DFT results

At the r2SCAN+rVV10 level, PbZrO3 (R-3) (remark: without LO-TO splitting) shows a top optical phonon of 650 cm-1. At the r²SCAN level, Y5Si4 (P2_1/c) (remark: without LO-TO splitting) shows a top optical phonon of 368 cm-1. According to r²SCAN, In2IrO6 (P4_2/mnm) (remark: without LO-TO splitting) has a top optical phonon of 757 cm-1. According to r2SCAN+rVV10, InAlTe2 (I-42d) (remark: has imaginary modes; without LO-TO splitting) has a top optical phonon of 331 cm-1.